crystal; system; method; remark; thermodynamic transition level ε(-1/-2) relative to the valence band maximum of amorphous HfO2 [eV]
an O vacancy with 2 La in place of 2 Hf beside it near the interface of amorphous HfO2 on amorphous SiO2; 5.5 Å into the amorphous HfO2 from interface 1; HISS; "one site in one model; the glass itself may hold the carrier; includes a wider rearrangement of the stack; the same calculation in HSE06 missed its lab check"; 5.43